Crystal	Symmetry	Method	Result
C6H5AlO6P2	P21/c	r2SCAN+rVV10 shifted to the HSE06 gap	n_∞ 1.74; high-frequency dielectric constant 3.02; refractive index at 589 nm 1.77; optical birefringence (λ → ∞) 0.174; birefringence at a wavelength of 589 nm 0.201; Abbe number 28
YbMgAu	Pnma	r²SCAN	Bader partial charge averaged over Yb sites 1.33 e; Bader partial charge averaged over Mg sites 1.40 e; Bader partial charge averaged over Au sites -2.73 e
Fe3OF5	Pmn21	r2SCAN+U	∂E_g/∂p -5.7 meV/GPa; theoretical V(dE_g/dV) 0.71 eV; theoretical volume deformation potential of the minimum direct band gap 0.71 eV; d ln μ/d ln V of the magnetic moment μ 0.10; bulk modulus 123 GPa
P4Pd7Y3	C2/m	r²SCAN	ω_p 2.54 eV; RMS Fermi velocity 2.70 ×10⁵ m/s; figure of merit ρ_0λ 23.1 ×10⁻¹⁶ Ω m²; lowest Drude plasma frequency 2.09 eV; maximum plasma frequency 2.92 eV; product of resistivity and electron mean free path along the most favourable axis 18.1 ×10⁻¹⁶ Ω m²
Ac3Cs3O8Pu	R-3m	r²SCAN	conduction-band effective mass 36.00 m0
LaPu2O6	Immm	r²SCAN	formation energy -3.5 eV per atom
Pd2ZnSi2	C2/m	r²SCAN	bare conduction-electron plasma energy E_p 5.53 eV; smallest principal Drude plasma energy ħω_p 4.91 eV; lowest plasmon frequency 16.91 eV; solar absorptance at zero transmittance 44 %; visible transmittance T_vis at a film thickness of 10 nm 23 %; hyperbolic bandwidth 0.00 eV
Ag2Ca2Sn2Sr	R-3m	r²SCAN	average Bader volume of Sr 21.8 Å^3; average Bader volume of Ca 16.3 Å^3; average Bader volume of Ag 30.5 Å^3; average Bader volume of Sn 42.3 Å^3
AlAu2CaMg	I-4m2	r²SCAN	intensity reflection coefficient at 450 nm 64 %; intensity reflection coefficient at 550 nm 74 %; intensity reflection coefficient at 633 nm 82 %; intensity reflection coefficient at 650 nm 82 %
BrI5Sr3	P2/m	r2SCAN+rVV10	number of electrons in occupied 5p states per I atom 5.8; I 5p-band center vs. VBM (occupied states) -1.21 eV; number of electrons in occupied 4p states per Br atom 5.8; Br 4p-band center vs. VBM (occupied states) -2.00 eV
La5Ni2Al	I4/mcm	r²SCAN	number of electrons in occupied 5d states per La atom 2.3; E_F-referenced center of mass of the occupied La 5d partial DOS -1.51 eV; number of electrons in occupied 4f states per La atom 0.2; E_F-referenced center of mass of the occupied La 4f partial DOS -1.17 eV; number of electrons in occupied 3d states per Ni atom 8.8; E_F-referenced center of mass of the occupied Ni 3d partial DOS -1.91 eV
LiO7P2Rh	P21	r²SCAN	number of electrons in occupied 4d states per Rh atom 7.2; Rh 4d-band center vs. VBM (occupied states) -2.01 eV; number of electrons in occupied 3p states per P atom 1.1; P 3p-band center vs. VBM (occupied states) -6.76 eV; number of electrons in occupied 2p states per O atom 5.0; O 2p-band center vs. VBM (occupied states) -4.48 eV